Simulation summary

| Compound | Symmetry | Case | Method | Remark | Result |
|---|---|---|---|---|---|
| ordered Mg₀.₅Zn₀.₅Se | P4̄m2, tetragonal | Bi_Se defect, ordered alloy, under the most favorable growth conditions for the defect, Δμ_Bi = 0 eV and Δμ_Se = -1.66 eV relative to the elemental phases | r2SCAN+rVV10 with HSE06 band edges | an unsure finite-size correction; not checked against measurements | formation energy (charge +3, Fermi level at VBM) 0.20 eV |
| cubic Sc₂O₃ | Ia3̄, cubic | Ptᵢ defect, growth conditions chosen to minimise the dopant's formation energy, Pt chemical potential 0 eV referenced to the element | r2SCAN with HSE06 band edges | a lower state may be missing; not checked against measurements | formation energy (charge +2, Fermi level at VBM) 0.34 eV; formation energy (charge +1, Fermi level at VBM) 3.12 eV; formation energy (charge 0, Fermi level at VBM) 5.45 eV; formation energy (charge -1, Fermi level at VBM) 10.57 eV; E_form (EF at midgap) 5.45 eV |
| 2H-MoTe₂ | P6₃/mmc, hexagonal | Cr_Mo defect, under the most favourable growth conditions for the dopant, Δμ_Cr = -1.16 eV and Δμ_Mo = -0.92 eV relative to the elemental phases | r2SCAN+rVV10 with HSE06 band edges | not checked against measurements | formation energy (charge -1, Fermi level at VBM) 1.87 eV; formation energy (charge -2, Fermi level at VBM) 3.07 eV |
| Ta3N5 | Cmcm | Bi on Ta's site, on the 4c site with 6 N neighbours at a mean 2.08 Å, with chemical potentials relative to the elements of 0 eV for Bi and -1.68 eV for Ta | r2SCAN with HSE06 band edges | not checked against measurements | formation energy (charge +4, Fermi level at VBM) 3.95 eV; formation energy (charge +3, Fermi level at VBM) 5.07 eV; formation energy (charge 0, Fermi level at VBM) 5.88 eV; formation energy (charge -1, Fermi level at VBM) 7.28 eV; formation energy (charge -2, Fermi level at VBM) 8.53 eV; E_form (EF at midgap) 5.88 eV |
| 2H-MoSe₂ | - | Coᵢ defect, growth conditions chosen to minimise the dopant's formation energy, Co chemical potential 0 eV referenced to the element | r2SCAN+rVV10 with HSE06 band edges | a lower state may be missing; not checked against measurements | formation energy (charge +2, Fermi level at VBM) 1.08 eV; formation energy (charge +1, Fermi level at VBM) 1.02 eV; formation energy (charge 0, Fermi level at VBM) 1.78 eV; formation energy (charge -1, Fermi level at VBM) 2.67 eV; E_form (EF at midgap) 1.71 eV |
| ordered Ga₀.₅Al₀.₅Sb | P4̄m2, tetragonal | Bᵢ defect, atomically ordered alloy, each species in equilibrium with its pure elemental phase | HSE06 | a lower state may be missing; not checked against measurements | formation energy (charge -1, Fermi level at VBM) 4.59 eV |
| A-type La₂O₃ | - | Pt_La defect, under the most favourable growth conditions for the dopant, Δμ_Pt = -0.49 eV and Δμ_La = -7.53 eV relative to the elemental phases | r2SCAN with HSE06 band edges | the defect may not keep this charge in a larger cell; not checked against measurements | formation energy (charge +7, Fermi level at VBM) -3.26 eV |
| HfSiO₄ | I4₁/amd, tetragonal | Pb_Si defect, under the most favourable growth conditions for the dopant, Δμ_Pb = -1.45 eV and Δμ_Si = -7.1 eV relative to the elemental phases | r2SCAN with HSE06 band edges | not converged with the cell's size; not checked against measurements | formation energy (charge 0, Fermi level at VBM) 3.91 eV; formation energy (charge -1, Fermi level at VBM) 8.11 eV; formation energy (charge -2, Fermi level at VBM) 12.38 eV; E_form (EF at midgap) 3.91 eV |
| ferroelectric LiNbO₃ | - | Pdᵢ defect, growth conditions chosen to minimise the dopant's formation energy, Pd chemical potential 0 eV referenced to the element | r2SCAN with HSE06 band edges | a lower state may be missing; not checked against measurements | formation energy (charge +1, Fermi level at VBM) 0.33 eV |
| Bi₃SbTe₆ | R3̄m, rhombohedral | Asᵢ defect, ordered alloy, at the chemical-potential limit that minimizes the defect formation energy, μ_As = 0 eV referenced to the element | r2SCAN+rVV10 with HSE06 band edges | a lower state may be missing; not checked against measurements | formation energy (charge +3, Fermi level at VBM) 0.69 eV; formation energy (charge +2, Fermi level at VBM) 1.28 eV; formation energy (charge +1, Fermi level at VBM) 1.49 eV; formation energy (charge 0, Fermi level at VBM) 1.98 eV; formation energy (charge -1, Fermi level at VBM) 2.37 eV; formation energy (charge -3, Fermi level at VBM) 4.32 eV |
| monoclinic As₂Se₃ | - | Oᵢ defect, growth conditions chosen to minimise the dopant's formation energy, O chemical potential -1.94 eV referenced to the element | r2SCAN+rVV10 with HSE06 band edges | a lower state may be missing; the guest may have taken a host atom's site; not checked against measurements | formation energy (charge +2, Fermi level at VBM) 0.47 eV |
| rhombohedral Bi₂Se₃ | - | substitutional vanadium impurity at the bismuth site, under the most favourable growth conditions for the dopant, Δμ_V = -1.99 eV and Δμ_Bi = -0.54 eV relative to the elemental phases | r2SCAN+rVV10 with HSE06 band edges | the defect may not keep this charge in a larger cell; not checked against measurements | formation energy (charge +2, Fermi level at VBM) 0.71 eV |
| InAl3As4 | P-43m | Sc on In's site, an ordered alloy, in the growth that favours it most, with chemical potentials relative to the elements of -3.19 eV for Sc and -0.78 eV for In | r2SCAN with HSE06 band edges | the defect may not keep this charge in a larger cell; not checked against measurements | formation energy (charge -2, Fermi level at VBM) 6.58 eV |
| MgAl₂O₄ spinel | Fd3̄m, cubic | Ti_Al defect, under the most favourable growth conditions for the dopant, Δμ_Ti = -0.98 eV and Δμ_Al = -1.44 eV relative to the elemental phases | r2SCAN with HSE06 band edges | not checked against measurements | formation energy (charge +1, Fermi level at VBM) -3.76 eV; formation energy (charge 0, Fermi level at VBM) 0.58 eV; formation energy (charge -1, Fermi level at VBM) 6.83 eV; formation energy (charge -2, Fermi level at VBM) 14.71 eV; E_form (EF at midgap) -0.16 eV |
| PbZrO₃ | Pbam, orthorhombic | Bi_Pb defect, site 4h, CN = 8 (O), d_avg = 2.73 Å, growth conditions minimizing the defect's E_form, μ_Bi − μ_Bi(element) = 0 eV, μ_Pb − μ_Pb(element) = -0.35 eV | r2SCAN with HSE06 band edges | not checked against measurements | formation energy (charge +3, Fermi level at VBM) -2.54 eV; formation energy (charge +1, Fermi level at VBM) -1.93 eV; formation energy (charge -1, Fermi level at VBM) 4.61 eV; formation energy (charge -2, Fermi level at VBM) 8.07 eV; formation energy (charge -3, Fermi level at VBM) 11.28 eV; E_form (EF at midgap) 0.00 eV |
| Dy2O3 | Ia-3 | B on O's site, with chemical potentials relative to the elements of 0 eV for B and 0 eV for O | r2SCAN with HSE06 band edges | the guest's 4f shell is frozen; not checked against measurements | formation energy (charge +2, Fermi level at VBM) 0.95 eV |